Calculated properties

Calculations on Co on Sn's site in rutile SnO2 (P42/mnm) (neutral, 1 unpaired electron) with r²SCAN yield a d(Co–O) for the 2 closest O atoms of 1.92 Å, a radial force constant k_r between Co and each of its 2 nearest O neighbours of 2.7 eV/Å², a Co–O distance (3rd to 6th nearest O atoms) of 1.93 Å and a Co–O stretching force constant for the 3rd to 6th nearest O atoms of 4.4 eV/Å².